Computed values

Task: estimate the ωB97M-V//ωB97X-D3(BJ) result for the gas-phase dissociation B(CH2Ph)Cl2⁻ → BCl2 + CH2Ph⁻ (remark: not checked against measurements).
Answer: energy change on dissociation at 0 K 3.38 eV